Simulation summary

InAl3P4 (space group P-43m), Rh on Al's site, an ordered alloy / DD-RSH-CAM / minimum Rh–P interatomic distance in charge state -1 2.38 Å / off-center distance of the Rh dopant, charge state -1 0.00 Å / minimum Rh–P interatomic distance in charge state -2 2.37 Å / off-center distance of the Rh dopant, charge state -2 0.16 Å